formula; space group; system; theory; result
(1 0 0) titanium(III) oxyfluoride surface; P2_1/c; -; r²SCAN; surface energy γ 0.77 J/m^2
Sr2Ni9Ga; Cmmm; -; r²SCAN; formation energy of the most stable exchange antisite pair 0.00 eV
(01-15) Ge2Te3 surface; R-3m; -; r2SCAN+rVV10; surface energy γ 0.28 J/m^2
niobium chromium boride (Nb2CrB2); P4/mbm; -; r²SCAN; volume per atom 11.4 Å³ per atom
SrCu2GeS4; I-42m; -; the study of doping limits (r2SCAN, against HSE06's band edges); n-type dopability limit below the conduction-band minimum (CBM) 1.39 eV
magnesium cadmium zinc selenide (MgCdZn2Se4); I-4; -; r2SCAN+rVV10; "weighted surface energy γ̄ (Wulff shape) 0.55 J/m^2; area fraction of the dominant facet family in the Wulff shape 67 %; particle flatness (Wulff model) 1.01; elongation of the equilibrium crystal habit 1; sphericity of the Wulff shape 0.905; energy of formation of a 5 nm nanocrystal -0.836 eV atom⁻¹"
FeZn2 intermetallic; I4/mmm; -; r²SCAN; volume per atom 13.1 Å³ per atom
magnesium hafnium nitride (MgHf5N6); C2/m; dilute In impurity; r²SCAN; "enthalpy of dissolution per In atom 2.84 eV; heat of solution of indium at its solubility limit 2.84 eV; relaxation volume of the In solute 2.6 Å^3"